DFT results

Formula, Space group, Case, Method, Density of states within about 0.4 eV of the Fermi energy [states/eV per atom]
Pd4CuAl3, P4/mmm, "neutral Pd vacancy (8-fold site), supercell size: 32 atoms", HSE06, 0.258
Ca3LaZn8, P3, -, HSE06, 0.394